DFT results

The (100) surface of ZrVP [Pnma] (13.1 Å film) was studied in revPBE, where its density of states within about 0.2 eV of the Fermi level equals 0.633 states/eV per atom.
Within PBEsol, the (100) face of tetragonal CeCu2SiGe [I4mm, No. 107] (thickness t = 4.1 Å) (remark: doubtful) is found to have a magnetic moment of 0.17 μB/atom.
The (11-20) face of rhombohedral ordered In0.5Ga0.5P [R-3m, No. 166] (thickness t = 7.6 Å) was studied in PBE+D3(BJ) (remark: doubtful: it includes the strain energy of another functional's geometry), where its surface energy equals 0.81 J/m2.
Within PBEsol, the (11-20) face of hcp yttrium (thickness t = 7.2 Å) is found to have a density of states within about 0.2 eV of the Fermi level of 1.809 states/eV per atom.
Within PBEsol, B2 AlCo [Pm-3m] is found to have a volume of 11.2 Å³/atom.
Within r2SCAN, monoclinic CuCrBr4 [P2/m, No. 10] is found to have a density of states within about 0.4 eV of the Fermi level of 0.585 states/eV per atom, a spin polarisation near the Fermi level of 78.92 % and a largest spin moment on one atom of 3.061 μB.
Al4PAsSb2 [Cm] was studied in r2SCAN, where its electron effective mass equals 0.16 m_e.
Within HSE06@PBE, trigonal ordered GaP0.5As0.5 [P3m1, No. 156] is found to have a calculated band gap of 1.62 eV. As measured, GaP0.5As0.5 (alloy, F-43m) has a band gap of 2.05 eV.
Within PBE+D3(BJ), an As_Se center (next to 3 Zr) in trigonal ZrTiS2Se2 [P3m1, No. 156] (12.5% As doping, -3% biaxial strain in the (0001) plane) is found to have a lattice constant a of 3.456 Å, a lattice constant c of 11.64 Å, a mean distance from the doped site to its 3 nearest neighbours of 2.726 Å and a change in volume per atom of -1.066 %.
Within rev-vdW-DF2, a 2D sheet of monoclinic NbWSe4 [Cm, No. 8] (number of layers: 1) is found to have a work function of 5.50 eV.
The (0001) face of dhcp copper (thickness t = 10.5 Å) was studied in PBE, where its density of states within about 0.2 eV of the Fermi level equals 0.337 states/eV per atom.
tetragonal TiVC2 [P4/mmm, No. 123] was studied in PBE, where its density of states within about 0.2 eV of the Fermi level equals 0.415 states/eV per atom and its mean Fermi velocity equals 4.437 10⁵ m/s.
A V_Cr^0 center in FeSi-type chromium monosilicide (Cr-rich limit, 32-atom supercell) was studied in SevenNet-0 (machine-learned potential), where its formation energy equals 1.34 eV.
A sheet of MgGeBr6 [R3] (1 layer) was studied in r2SCAN, where its ionization potential equals 7.44 eV.
A 2D sheet of rhombohedral FePTe3 [R-3, No. 148] (2 monolayers) was studied in LDA (remark: doubtful), where its work function equals 4.81 eV.
orthorhombic Ge2N2O [Cmc2_1, No. 36] was studied in LDA (remark: doubtful: it includes the strain energy of another functional's geometry), where its formation energy equals -0.78 eV/atom.